Calculated properties

## ScFeBC (space group P4/nmm)
r²SCAN results
average partial charge on scandium by Bader partitioning: 1.79 e
average partial charge on iron by Bader partitioning: 0.15 e
average partial charge on boron by Bader partitioning: 0.30 e
average partial charge on carbon by Bader partitioning: -2.24 e

## CePdSb (space group P63/mmc, No. 194)
r²SCAN results
cell volume per atom: 24.9 Å3/atom

## C15H12AgF3N4O3S (space group P-1, No. 2)
r2SCAN+rVV10 results
first-neighbor distance r(N–H): 1.01 Å
first-neighbor distance r(C–H): 1.08 Å
first-neighbor distance r(C–N): 1.16 Å
first-neighbor distance r(C–F): 1.33 Å
shortest C–C distance: 1.38 Å
first-neighbor distance r(O–S): 1.45 Å

## Na3Sr2PaSe6 (space group C2/m, No. 12)
r2SCAN+rVV10 results
E_form: -1.81 eV per atom

## RbI2Br4 (space group Fddd, No. 70)
r2SCAN+rVV10 results
g(E_F): 0.48 per eV per atom

## Y5S6 (space group C2/m, No. 12)
r²SCAN results
mean atoms-in-molecules (AIM) basin volume for Y: 14.9 Å3
mean atoms-in-molecules (AIM) basin volume for S: 29.4 Å3

## double perovskite La2ZnTiO6
r²SCAN results
energy separation ΔE to the next valence band: 0.00 eV

## Na3Fe2SbO6 (space group C2/m)
r2SCAN+U results
largest on-site spin moment (sphere-integrated): 3.49 Bohr magnetons